Calculated properties

With scalar-relativistic LDA, we obtain for an isolated neutral Ga–As atom pair (lowest electronic state found, relative to the separated-atom limit) (remark: not checked against measurements) an interatomic potential at 1.2 Å of 37.87 eV, an interatomic potential at 1.3 Å of 23.13 eV, an interatomic potential at 1.4 Å of 13.65 eV, an interatomic potential at 1.5 Å of 7.481 eV, an interatomic potential at 1.6 Å of 3.486 eV and an interatomic potential at 1.8 Å of -0.619 eV.
With scalar-relativistic MP2, we obtain for an isolated neutral Nb–Ir atom pair (lowest electronic state found, relative to the separated-atom limit) (remark: not checked against measurements; lacks spin-orbit coupling, which matters here; less sure, as one determinant describes the pair poorly; far from CCSD(T), as second order isn't enough) an interatomic potential at 2 Å of -8.174 eV.
Calculations on an isolated pair of neutral Ar and Au atoms (lowest electronic state found, relative to the separate atoms) with scalar-relativistic Hartree-Fock (remark: not checked against measurements) yield an interatomic potential at 0.7 Å of 661.1 eV, an interatomic potential at 0.8 Å of 396.6 eV, an interatomic potential at 0.9 Å of 243.6 eV, an interatomic potential at 1 Å of 154.4 eV, an interatomic potential at 1.1 Å of 100.7 eV and an interatomic potential at 1.2 Å of 66.86 eV.
With scalar-relativistic LDA, we obtain for an isolated neutral He–S atom pair (lowest electronic state found, relative to the separated-atom limit) (remark: not checked against measurements) an interatomic potential at 0.6 Å of 62.60 eV, an interatomic potential at 0.7 Å of 34.64 eV, an interatomic potential at 0.8 Å of 19.21 eV, an interatomic potential at 0.9 Å of 10.69 eV, an interatomic potential at 1 Å of 6.023 eV and an interatomic potential at 1.1 Å of 3.501 eV.
With scalar-relativistic CCSD(T), we obtain for an isolated neutral He–Kr atom pair (lowest electronic state found, relative to the separated-atom limit) (remark: the same calculation in r2SCAN missed its lab check on noble gases' repulsion below 80 eV) an interatomic potential at 0.7 Å of 72.95 eV, an interatomic potential at 0.8 Å of 48.77 eV, an interatomic potential at 1 Å of 25.62 eV, an interatomic potential at 1.1 Å of 18.94 eV, an interatomic potential at 1.2 Å of 13.99 eV and an interatomic potential at 1.3 Å of 10.29 eV.
With scalar-relativistic LDA, we obtain for an isolated pair of neutral La and Pt atoms (lowest electronic state found, relative to the separate atoms) (remark: not checked against measurements) an interatomic potential at 0.9 Å of 527.5 eV, an interatomic potential at 1 Å of 322.3 eV and an interatomic potential at 1.1 Å of 196.6 eV.
Calculations on an isolated neutral Li–Ar atom pair (lowest electronic state found, relative to the separated-atom limit) with scalar-relativistic r2SCAN (remark: not checked against measurements) yield an interatomic potential at 1.2 Å of 12.06 eV, an interatomic potential at 1.3 Å of 8.088 eV, an interatomic potential at 1.4 Å of 5.398 eV, an interatomic potential at 1.5 Å of 3.596 eV, an interatomic potential at 1.6 Å of 2.400 eV and an interatomic potential at 1.8 Å of 1.093 eV.
With scalar-relativistic CCSD(T), we obtain for an isolated neutral B–Sc atom pair (lowest electronic state found, relative to the separated-atom limit) (remark: not checked against measurements) an interatomic potential at 0.35 Å of 715.2 eV, an interatomic potential at 0.4 Å of 513.5 eV, an interatomic potential at 0.45 Å of 381.8 eV, an interatomic potential at 0.5 Å of 291.7 eV, an interatomic potential at 0.6 Å of 176.4 eV and an interatomic potential at 0.7 Å of 105.0 eV.
Calculations on an isolated neutral Ru–Tl atom pair (lowest electronic state found, relative to the separated-atom limit) with scalar-relativistic PBE0 (remark: not checked against measurements; lacks spin-orbit coupling, which matters here) yield an interatomic potential at 1.8 Å of 8.763 eV, an interatomic potential at 2 Å of 2.372 eV, an interatomic potential at 2.2 Å of -0.232 eV and an interatomic potential at 2.4 Å of -1.144 eV.
With scalar-relativistic ωB97M-V, we obtain for an isolated neutral S–K atom pair (lowest electronic state found, relative to the separated-atom limit) (remark: not checked against measurements) an interatomic potential at 1 Å of 83.73 eV, an interatomic potential at 1.1 Å of 53.47 eV, an interatomic potential at 1.2 Å of 34.69 eV, an interatomic potential at 1.3 Å of 23.06 eV, an interatomic potential at 1.4 Å of 15.80 eV and an interatomic potential at 1.5 Å of 10.91 eV.
Calculations on an isolated neutral O–Rb atom pair (lowest electronic state found, relative to the separated-atom limit) with scalar-relativistic r2SCAN (remark: not checked against measurements) yield an interatomic potential at 0.45 Å of 848.4 eV, an interatomic potential at 0.5 Å of 630.7 eV, an interatomic potential at 0.6 Å of 368.3 eV, an interatomic potential at 0.7 Å of 219.0 eV, an interatomic potential at 0.8 Å of 128.4 eV and an interatomic potential at 0.9 Å of 74.74 eV.
Calculations on an isolated pair of neutral Al and Ge atoms (lowest electronic state found, relative to the separate atoms) with scalar-relativistic PBE0 (remark: not checked against measurements) yield an interatomic potential at 1.1 Å of 43.99 eV, an interatomic potential at 1.2 Å of 29.93 eV, an interatomic potential at 1.3 Å of 20.26 eV, an interatomic potential at 1.4 Å of 13.46 eV, an interatomic potential at 1.5 Å of 8.603 eV and an interatomic potential at 1.6 Å of 5.141 eV.
With scalar-relativistic r2SCAN, we obtain for an isolated neutral V–Bi atom pair (lowest electronic state found, relative to the separated-atom limit) (remark: not checked against measurements) an interatomic potential at 0.3 Å of 10609.6 eV, an interatomic potential at 0.35 Å of 7068.7 eV, an interatomic potential at 0.4 Å of 4835.6 eV, an interatomic potential at 0.45 Å of 3427.3 eV, an interatomic potential at 0.5 Å of 2499.7 eV and an interatomic potential at 0.6 Å of 1382.6 eV.
Calculations on an isolated neutral Ar–Br atom pair (lowest electronic state found, relative to the separated-atom limit) with scalar-relativistic Hartree-Fock (remark: not checked against measurements) yield an interatomic potential at 1.1 Å of 86.18 eV, an interatomic potential at 1.2 Å of 58.07 eV, an interatomic potential at 1.3 Å of 39.78 eV, an interatomic potential at 1.4 Å of 27.98 eV, an interatomic potential at 1.5 Å of 20.39 eV and an interatomic potential at 1.6 Å of 15.28 eV.
Calculations on an isolated neutral Mn–Zn atom pair (lowest electronic state found, relative to the separated-atom limit) with scalar-relativistic Hartree-Fock (remark: not checked against measurements) yield an interatomic potential at 0.25 Å of 8036.1 eV, an interatomic potential at 0.3 Å of 5206.7 eV, an interatomic potential at 0.35 Å of 3564.5 eV, an interatomic potential at 0.4 Å of 2500.2 eV, an interatomic potential at 0.45 Å of 1717.4 eV and an interatomic potential at 0.5 Å of 1205.0 eV.
With scalar-relativistic Hartree-Fock, we obtain for an isolated neutral Mo–Hg atom pair (lowest electronic state found, relative to the separated-atom limit) (remark: not checked against measurements) an interatomic potential at 2.6 Å of 0.760 eV and an interatomic potential at 2.8 Å of 0.367 eV.
With scalar-relativistic CCSD(T), we obtain for an isolated neutral Rb–Re atom pair (lowest electronic state found, relative to the separated-atom limit) (remark: not checked against measurements; lacks spin-orbit coupling, which matters here; less sure, as one determinant describes the pair poorly) an interatomic potential at 2 Å of 4.436 eV, an interatomic potential at 2.6 Å of 0.806 eV, an interatomic potential at 2.8 Å of 0.469 eV and an interatomic potential at 3 Å of 0.317 eV.
With scalar-relativistic ωB97M-V, we obtain for an isolated neutral Fe–La atom pair (lowest electronic state found, relative to the separated-atom limit) (remark: not checked against measurements) an interatomic potential at 0.7 Å of 662.1 eV, an interatomic potential at 0.8 Å of 390.3 eV, an interatomic potential at 0.9 Å of 228.3 eV, an interatomic potential at 1 Å of 133.9 eV, an interatomic potential at 1.1 Å of 78.92 eV and an interatomic potential at 1.2 Å of 46.37 eV.
Calculations on an isolated neutral Al–Os atom pair (lowest electronic state found, relative to the separated-atom limit) with scalar-relativistic LDA (remark: not checked against measurements; lacks spin-orbit coupling, which matters here) yield an interatomic potential at 0.9 Å of 173.9 eV, an interatomic potential at 1 Å of 108.1 eV, an interatomic potential at 1.1 Å of 67.24 eV, an interatomic potential at 1.2 Å of 42.09 eV, an interatomic potential at 1.3 Å of 26.37 eV and an interatomic potential at 1.4 Å of 15.89 eV.
Calculations on an isolated pair of neutral Cr and Pb atoms (lowest electronic state found, relative to the separate atoms) with scalar-relativistic PBE0 (remark: not checked against measurements) yield an interatomic potential at 0.7 Å of 783.9 eV, an interatomic potential at 0.8 Å of 466.7 eV and an interatomic potential at 0.9 Å of 292.3 eV.
With scalar-relativistic ωB97M-V, we obtain for an isolated neutral Ca–I atom pair (lowest electronic state found, relative to the separated-atom limit) (remark: not checked against measurements) an interatomic potential at 2 Å of 3.328 eV, an interatomic potential at 2.2 Å of -0.232 eV and an interatomic potential at 2.4 Å of -2.000 eV.
Calculations on an isolated neutral F–Cr atom pair (lowest electronic state found, relative to the separated-atom limit) with scalar-relativistic LDA (remark: not checked against measurements) yield an interatomic potential at 0.125 Å of 10594.9 eV, an interatomic potential at 0.15 Å of 7698.2 eV, an interatomic potential at 0.2 Å of 4397.0 eV, an interatomic potential at 0.25 Å of 2723.6 eV, an interatomic potential at 0.3 Å of 1808.8 eV and an interatomic potential at 0.35 Å of 1268.0 eV.
With scalar-relativistic CCSD(T), we obtain for an isolated neutral Ar–Cd atom pair (lowest electronic state found, relative to the separated-atom limit) (remark: not checked against measurements; the basis may hold a barely bound electron too tightly) an interatomic potential at 0.45 Å of 2100.1 eV.
With scalar-relativistic PBE0, we obtain for an isolated pair of neutral Mg and Hf atoms (lowest electronic state found, relative to the separate atoms) (remark: not checked against measurements) an interatomic potential at 0.25 Å of 8230.3 eV, an interatomic potential at 0.3 Å of 5234.8 eV, an interatomic potential at 0.35 Å of 3472.2 eV, an interatomic potential at 0.4 Å of 2403.3 eV, an interatomic potential at 0.45 Å of 1716.3 eV and an interatomic potential at 0.5 Å of 1247.7 eV.